Computed values

| Formula | System | Theory | Remark | Barrier height ΔE‡ referenced to the adsorbed reactant state [eV] | Transition-state energy relative to the separated reactants [eV] | Reverse barrier height measured from the adsorbed product state [eV] |
|---|---|---|---|---|---|---|
| α-cristobalite SiO2(101) with a single-silanol density of 4.9 nm⁻² | reaction O-AlMe2* + glycol → O-AlMe(OCH2CH2OH)* + CH4 (co-reactant's ligand exchange; following O-H* + AlMe3 → O-AlMe2* + CH4; the grafted Al is bonded to one O and one OH of the surface), 1.63 nm² supercell | HSE06-D3(BJ)//r2SCAN+rVV10 with a ωB97M-V cluster correction | r2SCAN+rVV10 missed its lab check on barriers | 0.90 | -0.31 | 1.45 |